Simulation summary

bare TiN(111), ending in Ti, etch step SF6(g) → 6 F (each on 3 Ti) + S (on 3 Ti) (SF6 breaking its S-F bond), 0.93 nm² cell / rev-vdW-DF2//r²SCAN+rVV10 (remark: not checked against measurements; its electronic state is in doubt; r2SCAN+rVV10's magnetism here may be an artefact) / adsorption energy before reaction (negative if bound) -0.19 eV
GaN with 33.3% cation-site Gd doping in the layered-hexagonal (h-BN-type) phase, layers held planar, clamped to the wurtzite phase's (0001) plane at +2% biaxial strain, one quasi-random Ga32Gd16N48 cell / r²SCAN+rVV10 / mean Bader charge of Ga 1.61 e / mean Bader charge of Gd 1.89 e / mean Bader charge of N -1.71 e
cubic IrAl (Pm-3m, #221), Na diffusion by exchange with a vacancy, on Al's site, paired with a vacancy of Al / PBEsol on r²SCAN geometries (remark: not checked against measurements; may not be converged with the cell's size) / solute-vacancy binding energy (positive if they attract) -0.29 eV
reaction Al(hfac)* → Al* + hfac* on Al-terminated θ-CuAl2(001) precovered with 8.2 F per nm², 1.83 nm² cell, hfac: hexafluoroacetylacetonate / r²SCAN+rVV10//rev-vdW-DF2 (remark: the same calculation in rev-vdW-DF2 missed its lab check on clean surfaces' barriers; the surface itself rearranges; the barrier may be too high, as the path starts above the reactants' lowest state; the layer rearranges into a higher form than its reference, and a lower one may exist; may include a further rebuilding of the surface) / activation barrier from the adsorbed reactant 1.61 eV
Si0.5Ge0.5(100)-(2×1), with one H on each dimer atom, etch step (*Ge)(*GeH)(*Si)SiH → the surface without it + SiH2(g) (SiH2 leaving, with its neighbour's H), at the Si that starts bonded to H at 1.49, Si at 2.36, Ge at 2.40 and Ge at 2.45 Å, whose 2.40 Å bond breaks, whose 2.36 Å bond breaks, whose 2.45 Å bond breaks, 1.22 nm² cell / HSE06-D3(BJ)//r²SCAN+rVV10 (remark: its k-points omit Γ, so the gap may be too wide; one random arrangement of the alloy) / theoretical gap of the thin slab with its surface states (before the step) 2.07 eV / highest occupied level of the slab (before the step, relative to vacuum) -5.26 eV / lowest unoccupied level of the slab (before the step, relative to vacuum) -3.19 eV
Mo3Si (Pm-3n), interstitial Ta / optB86b-vdW on r²SCAN geometries (remark: not checked against measurements; it pushes an atom of Mo off its site) / solution energy (against bulk Ta) 6.86 eV
amorphous GeSe2, one N2 molecule / transition-state theory on rev-vdW-DF2 on r²SCAN+rVV10 geometries (remark: not checked against measurements; a learned potential made the glass; uncertain by an order of magnitude or more; a real film may be far more permeable; in some cells the top is approximate, as no saddle converged) / log10 of the permeability in mol/(m s Pa) (dilute gas, 25 °C, median over 5 cells) -26.9 / log10 of the permeability in mol/(m s Pa) (dilute gas, 200 °C, median over 5 cells) -22.3 / log10 of the permeability in mol/(m s Pa) (dilute gas, 400 °C, median over 5 cells) -19.9
polar orthorhombic HfO2 (Pca2_1, #29), nearest-neighbor C_O–Ti_Hf pair, charge -1, spin 1/2, on the O site with 3 Hf at a mean 2.10 Å, about C1 symmetry, nucleus: O with 4 Hf at 2.13 to 2.25 Å, 2.86 Å from the atom with the most spin / r²SCAN on HSE06 geometries (remark: this charge is never the stable one; the electron may be partly the host's own; in a test radical the isotropic part was over 25% off the all-electron value) / isotropic ¹⁷O hyperfine coupling a -10.8 MHz / axial ¹⁷O hyperfine coupling b (A∥ = a + 2b) -3.42 MHz
cubic Y2O3 (Ia-3, #206), nearest-neighbor N_O–H_i pair, charge +1, spin 1/2, about C1 symmetry, nucleus: Y with 5 O at 2.19 to 2.34 Å, 1 N at 2.40 Å and 1 H at 2.66 Å, 2.4 Å from the atom with the most spin / r²SCAN on HSE06 geometries (remark: this charge is never the stable one) / net spin on the atom (in its Voronoi cell) -0.002 electrons
adsorbed Ru(CO)5 on the aluminum-terminated (100) surface of RuAl already bearing 6.2 CO per square nanometer, 1.61 nm² cell / r²SCAN+rVV10//rev-vdW-DF2 (remark: the same calculation in rev-vdW-DF2 missed its lab check on clean surfaces) / adsorption energy (negative if bound) -2.41 eV / change in adsorption energy from the clean surface (positive if weaker) -0.11 eV
tetragonal SrTiO3, nearest-neighbor Mg_Ti–V_O pair, charge +1, spin 1/2, on the O site with 4 Sr and 2 Ti at a mean 2.49 Å, about C1 symmetry, nucleus: O with 2 Ti at 1.93 to 2.02 Å and 3 Sr at 2.65 to 2.85 Å, 2.85 Å from the atom with the most spin / HSE (remark: this charge is never the stable one; some of the distortion may be the host's own) / isotropic ¹⁷O hyperfine coupling a -5.44 MHz / axial ¹⁷O hyperfine coupling b (A∥ = a + 2b) -5.61 MHz / quadrupole coupling eQVzz/h of ¹⁷O -1.45 MHz / field-gradient asymmetry η 0.59 / net spin on the atom (in its Voronoi cell) 0.032 electrons / net s spin on the atom (in its PAW sphere) 0.001 electrons
NH2/H-terminated AlN(10-10) (one NH2 on each surface Al, one H on each surface N), band of the Al-N stretch of NH2 bonded to Al (mixed with the motion of the slab's own bonds; rock of NH2 bonded to Al; 5 modes per cell) at the reacting site after the step N-H* + HfCl4 → N-HfCl3* + HCl, 0.9 nm² cell / r²SCAN+rVV10 (remark: not checked against measurements; noisy force constants; the product may have lower forms) / infrared intensity (per cell, field normal to the surface) 63 km/mol